PET-OMat-S (machine-learned potential) gives SiGe3O8 (space group Immm, No. 71) (P = 3 GPa) a volume of 9.2 Å³/atom. PBE+D3(BJ) gives V2S3Se (space group P-6m2, No. 187) (P-6m2 configuration, 20% heteroatomic pairs) a volume of 17.1 Å³/atom. BLYP predicts that NbTaTi2Si2Ge2 (space group Pmm2, No. 25) ((010) plane strained biaxially by +2%) has a density of states at the Fermi level of 0.506 states/eV per atom. DFT (PBEsol) gives Co3Ir3W2 (space group Amm2, No. 38) a volume of 13.0 Å³/atom. DFT (PBE) predicts that MgCaNH (space group I-4m2, No. 119) (in the unit cell of CaMgNF) has a hole mass (harmonic mean over directions) of 1.131 m_e. DFT (PBE) gives Co4Zr4Sb3P (space group P-43m, No. 215) a computed smallest direct gap of 1.256 eV. DFT-LDA gives Te (space group C2/m) a density of states within about 0.4 eV of the Fermi level of 0.540 states/eV per atom, a shear modulus (Hill average) of 10.99 GPa, a Young's modulus (Hill average) of 31.03 GPa, an energy relative to the P3121 structure of 14.04 meV/atom, a Poisson's ratio (Hill average) of 0.412 and a longitudinal speed of sound in a polycrystal of 3.295 km/s. As measured, Te (P3121) has a shear modulus of 16.7 GPa (polycrystal, 298 K), a Young's modulus of 41 GPa and a longitudinal speed of sound of 2610 m/s. As measured, Te (hexagonal, P3121) has a Poisson's ratio of 0.33. HSE06@PBE gives SiWO5 (space group Pm) (+0.5% biaxial strain in the (001) plane) a computed band gap of 4.27 eV. DFT (PBEsol) predicts that LiAgH2O2 (space group Pma2) has an energy of formation of -1.03 eV/atom. DFT (PBE) predicts that In2SbAs (space group P-4m2, No. 115) (+3% [001] uniaxial strain) has a mean transverse strain of -0.978 %. DFT (PBEsol) gives manganese(II) telluride (space group P6_3/mmc, No. 194) (under +1.5% shear between [0001] and [1-100]) a net moment of 0.00 μB/atom. DFT (PBE) predicts that antiperovskite Sc3InC (space group Pm-3m) (remark: doubtful) has a density of states within about 0.2 eV of the Fermi level of 0.147 states/eV per atom. DFT (PBE) predicts that ZnLaSbSe (space group P4/nmm, No. 129) has a volume of 26.6 Å³/atom. PBE+U gives CrLi2O3 (space group C2/c, No. 15) a net moment of 0.33 μB/atom. DFT (PBEsol) predicts that Sc2YBN4 (space group I-4m2, No. 119) (remark: doubtful) has a density of states within about 0.2 eV of the Fermi level of 0.057 states/eV per atom. r2SCAN meta-GGA predicts that AlB2-type molybdenum diboride has a density of states within about 0.2 eV of the Fermi level of 0.478 states/eV per atom, a mean Fermi velocity of 6.657 10⁵ m/s, a shear modulus (Hill average) of 169.2 GPa, a Young's modulus (Hill average) of 430.1 GPa, an elastic constant C11 of 618.3 GPa and an elastic constant C12 of 132.9 GPa. In the lab, MoB2 (phase not stated) shows a Young's modulus of 569 GPa.